r²SCAN predicts that an In atom (bonded to 5 O; 2.51 Å from the defect) at interstitial H (charge -1; as a hydroxyl; nearest metals In at 2.5 Å, Zn at 2.5 Å, In at 2.8 Å, Ga at 2.9 Å and In at 3.0 Å) in low-density a-InGaZnO4 (ρ = 4.75 g/cm³) (remark: such values missed their lab check, which had only other elements; a learned potential made the glass; metals trap two of the electrons, and in HSE06 such forms are almost never as stable as charge +1) has a C_Q(¹¹⁵In) of 186 MHz and an electric-field-gradient (EFG) asymmetry η of 0.38.